Simulation summary

hexagonal InCu₄Pt (P6̄m2, No. 187) was studied in r2SCAN meta-GGA (remark: doubtful: it includes the strain energy of another functional's geometry), where its formation energy from the elements equals 0.0 eV atom⁻¹. MgZn2SeTe2 (Immm) was studied in r2SCAN meta-GGA, where its formation energy from the elements equals -0.6 eV atom⁻¹. rhombohedral InSc₂N (R3̄m, No. 166) was studied in DFT (PBEsol), where its formation energy from the elements equals -1.3 eV atom⁻¹. orthorhombic MgSrO₂ (Cmcm, No. 63) was studied in RPA@r²SCAN, where its formation energy from the elements equals -2.9 eV atom⁻¹. Within MACE-MPA-0 (machine-learned potential), trigonal Ta₂Ba₃NaO₉ (P3̄m1, No. 164) is found to have a formation energy from the elements of -2.9 eV atom⁻¹. Within DFT (PBEsol), triclinic WTa₃As₄ (P1̄, No. 2) is found to have a formation energy from the elements of -0.4 eV atom⁻¹. Sc2LiGa2 (P4/mbm) was studied in BEEF-vdW, where its formation energy from the elements equals -0.4 eV atom⁻¹. tetragonal RuMnTa₂ (P4/mmm, No. 123) was studied in r2SCAN meta-GGA, where its formation energy from the elements equals -0.3 eV atom⁻¹. Within DFT (PBEsol), tetragonal Mn₃Si₄ (I4/mmm, No. 139) (ferromagnetically ordered) is found to have a formation energy from the elements of -0.5 eV atom⁻¹. Within r²SCAN+SOC, hexagonal Zn₄Mg₃Si₂ (P6̄2m, No. 189) is found to have a formation energy from the elements of -0.1 eV atom⁻¹. MgFe2B2 (I4/mmm) was studied in SevenNet-l3i5 (machine-learned potential), where its formation energy from the elements equals -0.2 eV atom⁻¹. Within SCAN+rVV10, trigonal Ga₂Zn₂S₂Se₃ (P3̄m1, No. 164) is found to have a formation energy from the elements of -0.7 eV atom⁻¹. cubic Ga₂Sc₆N (Fm3̄m, No. 225) was studied in DFT (PBEsol), where its formation energy from the elements equals -0.8 eV atom⁻¹. Within r²SCAN+D3(BJ), Y5S7 (C2/m) (remark: doubtful: it includes the strain energy of another functional's geometry) is found to have a formation energy from the elements of -2.5 eV atom⁻¹. tetragonal AlRu₂Ti₃ (P4/mmm, No. 123) was studied in r2SCAN meta-GGA, where its formation energy from the elements equals -0.7 eV atom⁻¹. orthorhombic Pd₅Ir₃ (Cmmm, No. 65) was studied in TPSS (remark: doubtful: it includes the strain energy of another functional's geometry), where its formation energy from the elements equals 0.1 eV atom⁻¹. Within r2SCAN meta-GGA, tetragonal Mg₃Zr₂Hf (I4/mmm, No. 139) is found to have a formation energy from the elements of 0.1 eV atom⁻¹. TiHf5NiPt (Pmm2) was studied in BEEF-vdW (remark: doubtful: it includes the strain energy of another functional's geometry), where its formation energy from the elements equals -0.3 eV atom⁻¹. Cd3HgS3Se (P4/mmm) was studied in SOGGA (remark: doubtful: it includes the strain energy of another functional's geometry), where its formation energy from the elements equals -0.4 eV atom⁻¹. hexagonal LiBaP (P6₃/mmc, No. 194) was studied in r2SCAN meta-GGA, where its formation energy from the elements equals -1.1 eV atom⁻¹. Within SCAN, tetragonal ordered Sn₀.₅Ge₀.₅S₀.₂₅Se₀.₇₅ (I4/mmm, No. 139) is found to have a formation energy from the elements of -0.2 eV atom⁻¹. tetragonal Sn₆Pd (P4/mmm, No. 123) was studied in LDA+SOC, where its formation energy from the elements equals -0.1 eV atom⁻¹. Within r²SCAN+rVV10, monoclinic GeBiS (C2/m, No. 12) is found to have a formation energy from the elements of -0.2 eV atom⁻¹. V2Mn3Co (R-3m) was studied in DFT-LDA (remark: doubtful: it includes the strain energy of another functional's geometry), where its formation energy from the elements equals -0.1 eV atom⁻¹.